Crystal, Symmetry, System, Method, Remark, "Defect formation energy ΔH_D,q (q = +2, E_F = E_V) [eV]", "Defect formation energy ΔH_D,q (q = +1, E_F = E_V) [eV]", "Defect formation energy ΔH_D,q (q = 0, E_F = E_V) [eV]"
In7GaP8, No. 216, "P antisite on the Ga site, in the growth regime where the defect forms most readily", r2SCAN+rVV10 with HSE06 band edges, further charges may be stable, 0.25, 0.88, 1.73